Calculated properties

[PBEsol] Na9Sn4 (space group Cmcm), +3% biaxial strain in the (001) plane: density of states within about 0.4 eV of the Fermi level = 0.298 states/eV per atom, energy relative to the unstrained cell = 8.048 meV/atom, mean in-plane stress, positive in tension = 1.452 GPa
[PBEsol] In4Al2N5P (space group Cm): shortest distance from In to its first shell of neighbours = 2.108 Å, longest distance from In to its first shell of neighbours = 2.431 Å
[PBE] B4TaZn (space group No. 47), using the TaAlB4 cell parameters: calculated band gap = 0.00 eV
[optB88-vdW] BaHfTi2O7 (space group Imma), at 8 GPa: calculated smallest direct gap = 2.654 eV
[LAK] AsCd2I (space group No. 187): density of states within about 0.2 eV of the Fermi level = 0.167 states/eV per atom, mean Fermi velocity = 4.426 10⁵ m/s
[LDA] WMoN2 (space group P3m1), -1.5% biaxial strain in the (10-10) plane (remark: doubtful: the average over energy may be far from the value at the Fermi level itself, and can even change the other way): density of states within about 0.2 eV of the Fermi level = 0.623 states/eV per atom
[MACE-MPA-0 (machine-learned potential)] Co4Fe5Ni (space group No. 123): shear modulus (Hill average) = 92.58 GPa, Young's modulus (Hill average) = 240.3 GPa, elastic constant C11 = 269.9 GPa, elastic constant C12 = 166.0 GPa, elastic constant C13 = 163.7 GPa, elastic constant C33 = 259.0 GPa
[PBE] HgSTeZn (space group No. 25), (001) in-plane biaxial strain of +1.6%: volume = 28.3 Å³/atom